DFT results

BiLaO<sub>3</sub> (P2<sub>1</sub>/c), O<sub>i</sub><sup>×</sup>, 40 atoms per supercell
functional: PBEsol
maximum host-atom displacement: 1.277 angstrom

Sr2CoO2Cl2 (I4/mmm), neutral Cl vacancy, 35-atom cell
functional: r2SCAN
remark: doubtful: the run may have ended in a false, metastable or unconverged electronic or spin state
maximum host-atom displacement: 0.150 angstrom